Calculated properties

Calculations on Na4CdO3 (Imm2) with r²SCAN yield a total magnetic moment per atom of 0.00 μB per atom.

Calculations on alpha-beryllium sulphate with r²SCAN+rVV10 yield a total magnetic moment per atom of 0.00 μB per atom.

Calculations on Yb2TlPb2 (Cmmm) with r²SCAN yield a total magnetic moment per atom of 0.00 μB per atom.

With r²SCAN, we obtain for LiMgPdAl (R-3m) a total magnetic moment per atom of 0.00 μB per atom.

With r²SCAN+rVV10, we obtain for MgIn2Te3 (Immm) a total magnetic moment per atom of 0.00 μB per atom.

With GGA-PBEsol, we obtain for SrCd2In (P4/mmm) a total magnetic moment per atom of 0.00 μB per atom.

With r²SCAN, we obtain for SrHgIn (P6_3/mmc) a total magnetic moment per atom of 0.00 μB per atom.

With HSE06, we obtain for Na2TiO2S (C2/c) a total magnetic moment per atom of 0.00 μB per atom.

With r²SCAN, we obtain for Cs4Th3O8 (R-3m) a total magnetic moment per atom of 0.00 μB per atom.

With r²SCAN, we obtain for SrCoO2 (Cmmm) a total magnetic moment per atom of 0.00 μB per atom.

With r²SCAN+rVV10, we obtain for Pb2SbI (R-3m) a total magnetic moment per atom of 0.00 μB per atom.

Calculations on Li2CuTaO4 (P2/c) with r²SCAN yield a total magnetic moment per atom of 0.00 μB per atom.

Calculations on Ga2AlSb3 (Imm2) with r²SCAN yield a total magnetic moment per atom of 0.00 μB per atom.

Calculations on Li3TlTiSe4 (R3m) with r²SCAN+rVV10 yield a total magnetic moment per atom of 0.00 μB per atom.

With r²SCAN, we obtain for TeOF2 (P41) a total magnetic moment per atom of 0.00 μB per atom.

Calculations on ZrCl3 (zirconium trichloride) (R-3c) with optB86b-vdW yield a total magnetic moment per atom of 0.00 μB per atom.

Calculations on ZnGa3Sb3Te (Pmm2) with r²SCAN yield a total magnetic moment per atom of 0.00 μB per atom.

With vdW-DF-cx, we obtain for Hg3Ga2Te5Br2 (Amm2) a total magnetic moment per atom of 0.00 μB per atom.

Calculations on ZrNb6 (I4/mmm) with GGA-PBEsol yield a total magnetic moment per atom of 0.00 μB per atom.

Calculations on Ac2AsO4(N3) (P-1) with r²SCAN+rVV10 yield a total magnetic moment per atom of 0.00 μB per atom.

Calculations on TlTaBr6Cl2 (P-1) with r²SCAN+rVV10 yield a total magnetic moment per atom of 0.00 μB per atom.

Calculations on LuTiNbO6 (P3) with r²SCAN yield a total magnetic moment per atom of 0.00 μB per atom.

Calculations on LiPN2 (I-42d) with r²SCAN+rVV10 yield a total magnetic moment per atom of 0.00 μB per atom.

With r²SCAN+rVV10, we obtain for AlReO2F4 (P4/mmm) a total magnetic moment per atom of 0.00 μB per atom.